| Formula | Symmetry | System | Theory | Remark | Result |
|---|---|---|---|---|---|
| sinoite (Si2N2O) | - | Al_Si defect, charge +1, spin 1, about C1 symmetry, nucleus: O with 2 Si at 1.61 to 1.64 Å, 2.71 Å from the atom with the most spin | PBEsol on HSE06 geometries | - | isotropic ¹⁷O hyperfine coupling a -1.07 MHz; axial ¹⁷O hyperfine coupling b (A∥ = a + 2b) -3.08 MHz; quadrupole coupling eQVzz/h of ¹⁷O -4.96 MHz; net spin on the atom (in its Voronoi cell) 0.037 electrons |
| α-quartz SiO2 | P3221 | N on O's site next to interstitial F, charge +1, spin 1/2, about C1 symmetry, nucleus: O with 2 Si at 1.58 to 1.64 Å, 2.63 Å from the atom with the most spin | r2SCAN on HSE06 geometries | in a test radical the isotropic part was over 25% off the all-electron value | isotropic ¹⁷O hyperfine coupling a -5.97 MHz; axial ¹⁷O hyperfine coupling b (A∥ = a + 2b) -4.87 MHz |
| β-Ga2O3 | C2/m | Fe on Ga's site next to interstitial H, charge +1, spin 5/2, on the Ga site with 6 O at a mean 2.00 Å, about Cs symmetry, nucleus: O with 1 H at 1.05 Å, 2 Ga at 1.93 Å and 1 Fe at 2.16 Å, 2.16 Å from the atom with the most spin | DD-PBE0 on HSE06 geometries | - | isotropic ¹⁷O hyperfine coupling a -9.67 MHz; axial ¹⁷O hyperfine coupling b (A∥ = a + 2b) -2.11 MHz; quadrupole coupling eQVzz/h of ¹⁷O 2.02 MHz; net spin on the atom (in its Voronoi cell) 0.048 electrons |
| wurtzite ZnO | P63mc | C_O defect, charge -1, spin 1/2, about C1 symmetry, nucleus: O with 4 Zn at 1.95 to 2.03 Å, 3.22 Å from the atom with the most spin | DD-PBE0 on HSE06 geometries | - | isotropic ¹⁷O hyperfine coupling a -15.9 MHz; axial ¹⁷O hyperfine coupling b (A∥ = a + 2b) -4.37 MHz; quadrupole coupling eQVzz/h of ¹⁷O 0.55 MHz; net spin on the atom (in its Voronoi cell) 0.025 electrons |
| baddeleyite-type HfO2 | - | Ti_Hf defect, charge -2, spin 1, about C1 symmetry, nucleus: O with 2 Hf at 1.97 to 2.04 Å and 1 Ti at 2.14 Å, 2.14 Å from the atom with the most spin | r2SCAN on HSE06 geometries | in a test radical the isotropic part was over 25% off the all-electron value | isotropic ¹⁷O hyperfine coupling a 0.68 MHz; axial ¹⁷O hyperfine coupling b (A∥ = a + 2b) -0.49 MHz |
| θ-Al2O3 | - | V_Al defect, charge +2, spin 3/2, on the Al site with 4 O at a mean 1.77 Å, about C1 symmetry, nucleus: O with 3 Al at 1.79 to 1.93 Å, 4.73 Å from the atom with the most spin | HSE06 hybrid DFT | a lower, rearranged state exists; the state is in doubt; the ground state is unsure | isotropic ¹⁷O hyperfine coupling a -14.8 MHz; axial ¹⁷O hyperfine coupling b (A∥ = a + 2b) -24.9 MHz; quadrupole coupling eQVzz/h of ¹⁷O -6.32 MHz; field-gradient asymmetry η 0.42; net spin on the atom (in its Voronoi cell) 0.452 electrons; net s spin on the atom (in its PAW sphere) 0.009 electrons |
| InGaZnO4 | P2/m | Tc on Ga's site, Ga and Zn ordered in rows, charge +2, spin 1, about Cs symmetry, nucleus: O with 1 Tc at 1.83 Å, 1 Ga at 2.01 Å and 1 Zn at 2.11 Å, 1.83 Å from the atom with the most spin, mean of 2 alike | PBEsol on HSE06 geometries | - | isotropic ¹⁷O hyperfine coupling a -2.20 MHz; axial ¹⁷O hyperfine coupling b (A∥ = a + 2b) -9.96 MHz; quadrupole coupling eQVzz/h of ¹⁷O 5.58 MHz; net spin on the atom (in its Voronoi cell) 0.120 electrons |
| quartz-type GeO2 | - | N_O defect, charge +1, spin 1, about C1 symmetry, nucleus: O with 2 Ge at 1.72 to 1.77 Å, 2.79 Å from the atom with the most spin | r2SCAN on HSE06 geometries | a lower, rearranged state exists; in a test radical the isotropic part was over 25% off the all-electron value | isotropic ¹⁷O hyperfine coupling a -3.96 MHz; axial ¹⁷O hyperfine coupling b (A∥ = a + 2b) -5.05 MHz |
| HfSiO4 | I41/amd | Ge_Hf defect, charge -1, spin 1/2, about C2v symmetry, nucleus: O with 1 Si at 1.62 Å, 1 Ge at 2.17 Å and 1 Hf at 2.18 Å, 2.17 Å from the atom with the most spin, mean of 2 alike | r2SCAN on HSE06 geometries | this charge is never the stable one; in a test radical the isotropic part was over 25% off the all-electron value | isotropic ¹⁷O hyperfine coupling a -97.9 MHz; axial ¹⁷O hyperfine coupling b (A∥ = a + 2b) -12.7 MHz |
| HfZrO4 | Pc | Ti_Hf defect, polar orthorhombic phase, Hf and Zr in alternate (001) planes, charge -1, spin 1/2, about C1 symmetry, nucleus: O with 1 Ti at 2.03 Å and 2 Zr at 2.03 to 2.15 Å, 2.03 Å from the atom with the most spin | PBEsol on HSE06 geometries | - | isotropic ¹⁷O hyperfine coupling a 2.70 MHz; axial ¹⁷O hyperfine coupling b (A∥ = a + 2b) -0.65 MHz; quadrupole coupling eQVzz/h of ¹⁷O 1.27 MHz; net spin on the atom (in its Voronoi cell) -0.003 electrons |
| monoclinic ZrO2 | P21/c | Fe_Zr defect, charge 0, spin 2, about C1 symmetry, nucleus: O with 1 Fe at 2.00 Å and 3 Zr at 2.20 to 2.36 Å, 2.0 Å from the atom with the most spin | r2SCAN on HSE06 geometries | the ground state is unsure; in a test radical the isotropic part was over 25% off the all-electron value | isotropic ¹⁷O hyperfine coupling a -4.13 MHz; axial ¹⁷O hyperfine coupling b (A∥ = a + 2b) 1.62 MHz |
| cubic In2O3 | - | N_O-Ge_In pair, charge +1, spin 1/2, on the In site with 6 O at a mean 2.18 Å, about C1 symmetry, nucleus: O with 4 In at 2.14 to 2.23 Å, 2.85 Å from the atom with the most spin | HSE06 hybrid DFT | this charge is never the stable one | isotropic ¹⁷O hyperfine coupling a -10.3 MHz; axial ¹⁷O hyperfine coupling b (A∥ = a + 2b) -6.71 MHz; quadrupole coupling eQVzz/h of ¹⁷O 1.14 MHz; field-gradient asymmetry η 0.45; net spin on the atom (in its Voronoi cell) 0.037 electrons; net s spin on the atom (in its PAW sphere) 0.002 electrons |
| anatase TiO2 | I41/amd | Fe_Ti defect, charge -2, spin 2, about D2d symmetry, nucleus: O with 2 Ti at 1.83 to 1.91 Å and 1 Fe at 2.04 Å, 2.04 Å from the atom with the most spin, mean of 4 alike | DD-PBE0 on HSE06 geometries | - | isotropic ¹⁷O hyperfine coupling a -13.4 MHz; axial ¹⁷O hyperfine coupling b (A∥ = a + 2b) -1.34 MHz; quadrupole coupling eQVzz/h of ¹⁷O -0.83 MHz; net spin on the atom (in its Voronoi cell) 0.048 electrons |